First-principles data

We ran DD-PBE0 on r2SCAN+rVV10 geometries on perovskite CaTiO₃ with 3 Ca replaced by La and 3 Ti by Al in a supercell of 8 formula units (one quasi-random cell, stress-free, space group P1) (remark: not checked against measurements) and found that its calculated band gap is 3.82 eV.

When the aqueous complexation reaction [Ru(NH₂OH)(H₂O)₅]2+ + NH₂OH = [Ru(NH₂OH)₂(H₂O)₄]2+ + H₂O (ligand, in any protonation state: hydroxylamine) is calculated with ωB97M-V/C-PCM//B3LYP-D4 with no outer waters (remark: the same calculation in ωB97M-V/SMD missed its lab check), the log10 of the binding constant at 25 °C is 7.6.

When a Ga vacancy with added 2 H near the interface of amorphous SiO2 on amorphous InGaZnO4 (model 2) (2.4 Å into the amorphous InGaZnO4 from interface 1) is calculated with r2SCAN meta-GGA (remark: one site in one model; the defect moves or rebonds away from this site; this method missed its lab check), the O-H bond length (charge state +1) is 0.973 Å, the harmonic O-H stretch wavenumber (charge state +1) is 3641 cm-1, the anharmonic O-H stretch wavenumber (charge state +1) is 3451 cm-1, the harmonic O-D stretch wavenumber (charge state +1) is 2650 cm-1 and the anharmonic O-D stretch wavenumber (charge state +1) is 2550 cm-1.

We ran B2GP-PLYP-D3(BJ)//ωB97X-D3(BJ) on the gas-phase ion-pair dissociation e⁻ + SnHF₂ → SnF₂⁺ + H⁻ + e⁻ (remark: not checked against measurements) and found that its thermochemical threshold energy at 0 K is 11.30 eV.